formula, case, functional, remark, "integrated IR absorption intensity per cell, polarised along the surface normal [km/mol]"
α-cristobalite SiO2(101) surface with 4.9 single silanol groups per nm², "band of the wag of CH2 bonded to two C (mixed with the C-C stretch of CH bonded to two C and Ru; bend of CH bonded to two C and Ru; one mode per cell) at the reacting site before the step O-Ru(EtCp)* + N2H4 → O-Ru(NHNH2)* + EtCpH (earlier: Ru(EtCp)(dmpd) binds at O-H and loses dmpd as Hdmpd; dmpd = 2,4-dimethylpentadienyl), lateral cell size 1.6 nm²", DFT-PBEsol, not checked against measurements; another conformer than in r2SCAN+rVV10, 1.6
clean Si(111) 2×2 adatom reconstruction, "band of the rock of AsH2 bonded to Si (one mode per cell) at the reacting site after the step AsH3(g) → AsH2* + H* (at an adatom and the nearest rest atom (bare Si and bare Si)), lateral cell size 1.5 nm²", DFT-PBEsol, not checked against measurements; the product may have lower forms, 0.0
(0001)-oriented β-Si3N4 with 6.0 NH2 and 6.0 NH surface species per nm², "band of the rock of NH2 bonded to Hf and Si (mixed with the twist of NH2 bonded to Hf and Si; one mode per cell) at the reacting site before the step N-H* + N-HfCl3* → (N)2HfCl2* + HCl (earlier: HfCl4 binds at N-H and loses Cl as HCl), lateral cell size 1.5 nm²", DFT-PBEsol, not checked against measurements, 9.3
clean a-InGaZnO4, "band of the rock of CH3 bonded to Al (the higher in wavenumber of 2 such; one mode per cell) at the reacting site after the step AlMe2* → AlMe* + Me* (earlier: AlMe3 monomer dissociates at its bond to Me), lateral cell size 1.2 nm²", DFT-PBEsol, "not checked against measurements; one small patch, and a learned potential made the glass; the product may have lower forms", 1.7
adsorbate-free Ru(0001), "band of the symmetric W-F stretch of F bonded to W (one mode per cell) at the reacting site before the step WF4* → WF3* + F* (earlier: WF6 dissociates at its bond to F, then the fragment gives F to the face), lateral cell size 1.0 nm²", DFT-PBEsol, not checked against measurements, 60